We ran PBEsol on a neutral Au vacancy in AuHS in Aem2 (48-atom cell, from the pure elements) (remark: doubtful: it includes the strain energy of another functional's geometry) and found that its defect formation enthalpy ΔH_f is 0.72 eV.

We ran r2SCAN on the Ti₃Nb₂C₄(001) surface in C2/m (film thickness 6.5 Å) and found that its computed E_gap is 0.00 eV.

We ran PBEsol on LT-TiPtGe and found that its G_VRH is 64.36 GPa, its isotropic Young's modulus in the Voigt–Reuss–Hill (VRH) scheme is 171.2 GPa, its c11 is 223.6 GPa, its c12 is 139.3 GPa, its c44 is 85.49 GPa and its Poisson's ratio (Hill) is 0.330.

When the ordered Sr₀.₈Ca₀.₂S(100) surface in I4/mmm (film thickness 6.3 Å) is calculated with HSE06, the computed lowest direct band-gap energy E_dir is 2.155 eV.

When Cs_Fr in FrVTe₂ in C2/c (25% Cs substitution) is calculated with MS-PBEl, the total magnetization of the cell is 8 μB and the largest local spin magnetic moment μ_spin is 2.059 μB.

When P_O in H₄CdCN₂OCl₂ in P1̄ (1-in-4 replacement) is calculated with HSE06+D3(BJ) (remark: doubtful), the computed largest gap near E_F is 2.206 eV.

When Sn_Ti in HfGa2-type TiAl₂ (1-in-8 replacement) is calculated with PBEsol, the energy of substitution is 2.48 eV.

When Co₆Fe₃Al₂In in Immm is calculated with vdW-DF-cx (remark: doubtful: it includes the strain energy of another functional's geometry), the E_form is -0.20 eV per atom.

We ran MVS on the Ag₆Al(0001) surface in R3̄ (film thickness 11.6 Å) and found that its density of states within about 0.2 eV of the Fermi energy is 0.339 states/eV per atom.

We ran r2SCAN on the (100) surface of Hg2ZnTe3 in I-4m2 (11.2 Å film) and found that its IP is 5.11 eV.

We ran HSE06 on V_Cu (q = 0) (next to 8 Pd and 4 Sn) in cabriite (Pd₂CuSn) (32-atom cell, chemical potentials of the pure elements) (remark: doubtful: it includes the strain energy of another functional's geometry) and found that its defect formation enthalpy ΔH_f is 0.45 eV.

We ran HSE06 on Na3LiI4 in Cmmm and found that its computed largest gap near E_F is 4.750 eV and its computed energy gap between occupied and unoccupied states is 4.750 eV.

When the Ga₂GeS(110) surface in I4̄2d (film thickness 7.9 Å) is calculated with MACE-MPA-0+D3(BJ) (machine-learned potential), the γ_surf is 0.70 J/m².

We ran PBEsol on Au substituting for Cu in Rb2NaCuF6 in Fm-3m (1 in 4) and found that its energy of substitution is 2.50 eV.

When BaPb3 in R-3m is calculated with PBEsol, the density of states within about 0.4 eV of the Fermi energy is 0.490 states/eV per atom.

When cubic perovskite strontium metasilicate is calculated with DD-PBE0, the computed largest gap near E_F is 5.723 eV and the computed energy gap between occupied and unoccupied states is 5.723 eV.